Calculated properties

PtSiTi (Pnma, orthorhombic), neutral Li in an interstitial position, relative to the pure elements, supercell of 24 atoms by PBEsol -> formation enthalpy 3.16 eV
As₂IrLaRh (P4/nmm, tetragonal), (100) surface plane, 4.3 Å thick by HSE06 -> DOS within ~0.2 eV of EF 0.287 states/eV per atom
TlCuZrSe3 (Cmcm), (110) surface, 3.7 Å film by r2SCAN -> electron affinity (EA) 4.23 eV
CdI2-type Br₂V, two-dimensional (2D) nanosheet, number of layers: 1 by LAK (remark: not the ground state) -> net magnetic moment μ 1.00 Bohr magnetons per atom
ZrAu2, (100) film, about 7 Å thick, with Ag for the outermost Au by r2SCAN -> work function φ 3.79 eV
Mg2AsP7 (P1) by r2SCAN -> reciprocal of the direction-averaged inverse hole effective mass 0.379 m_e, median of the energy distribution of optical transitions 4.711 eV, energy relative to the composition-weighted average of MgP₄ and MgAs₄ in their P21/c forms 11.64 meV atom⁻¹
FeSi-type RuSi (P213), Se substituting for Ru, 1 in 16 by r²SCAN+rVV10 -> substitutional energy 4.27 eV
Ba₃O₈Sn₂Sr (Amm2, orthorhombic) by PBEsol -> energy relative to the composition-weighted average of Ba₂SnO₄ and Sr₂SnO₄ in their I4/mmm forms 6.459 meV atom⁻¹
LaPdZn (Pnma, orthorhombic), Li-for-Zn substitution, on 1 of 8 sublattice sites by r2SCAN -> a-axis lattice constant 7.229 Å, cell parameter along the b axis 4.373 Å, c lattice constant 8.208 Å, ⟨d⟩ from the doped site to its 4 NNs 2.786 Å, per-atom volume change ΔV/V0 0.656 %
wolframite-type InO₄V, Rh-for-In substitution, on 1 of 4 sublattice sites by TASK -> theoretical largest gap near EF 1.079 eV, theoretical energy gap between occupied and unoccupied states 1.079 eV
LaY2Ga6 (P-31m), neutral Ga vacancy, 27-atom cell, from the pure elements by r2SCAN -> formation enthalpy 2.13 eV
IrRh₉Ti₂ (P4/mmm, tetragonal), neutral missing Ti atom, relative to the pure elements, supercell of 48 atoms by PBEsol -> formation enthalpy 4.79 eV
MnTa (Pm3̄m, cubic), (110) surface plane, 10.7 Å thick by PBEsol -> DOS within ~0.2 eV of EF 0.898 states/eV per atom
N₂Rb₂Te (C2/c, monoclinic), O-for-N substitution, on 1 of 12 sublattice sites by SOGGA -> total spin moment ms of the cell 0.999 μ_B, highest spin moment of any atom 0.418 μ_B
Sc4IrPt2Zn (R-3m), Mg substituting for Sc (8-fold site), 1 in 16 by r2SCAN -> a-axis lattice constant 4.606 Å, c lattice constant 22.77 Å, ⟨d⟩ from the doped site to its 8 NNs 2.832 Å, per-atom volume change ΔV/V0 -0.683 %
AtCoO₆Ra (P312, trigonal), (112̄0) surface plane, 5.2 Å thick by r2SCAN -> surface energy 0.57 J/m^2